Si, Te on a lattice site adjacent to the vacancy (Te_Si–V_Si), total spin moment of 1 μB in the +1 charge state and 2 μB in the 0 charge state by HISS (remark: the spin is unsure; such values missed their lab check) → vertical emission energy for recombination of a conduction band electron with the defect in charge state +1 0.45 eV, vertical photoionization energy for electron emission from charge state 0 0.87 eV, vertical PL energy, valence band hole captured by the defect at q = 0 0.55 eV, E_abs for hole photoemission to the valence band from q = +1 (vertical) 0.97 eV